{"compound": "monoclinic Br2 Ge1 P2 Si1", "space_group": "C2, No. 5", "method": "r²SCAN+rVV10", "remark": "doubtful: it includes the strain energy of another functional's geometry", "energy of mixing from SiPBr and GePBr in the Ima2 structure [meV/atom]": -33.63}